Simulation summary

We ran r2SCAN+rVV10 on the reaction AlCH3(g) + H* → AlH(CH3)* (insertion in a surface bond) at a surface Ga atom on H/GaN(0001) (H coverage of 3/4 monolayer, surface supercell of 1.05 nm²) and found that its TS distance between the Al and Ga atoms that become bonded is 2.67 Å, its TS distance between the Al and H atoms that become bonded is 1.59 Å, its TS bond length of the Ga–H bond that is cleaved is 2.19 Å and its lower bound on the imaginary vibrational wavenumber of the transition state is 624 cm-1.